DFT results

## Sr2CuIrO6 (space group I4/m)
r²SCAN+U results
highest spin moment in any atom-centred sphere: 1.11 μB

## NiRh8 (space group I4/mmm)
r2SCAN meta-GGA results
highest spin moment in any atom-centred sphere: 0.76 μB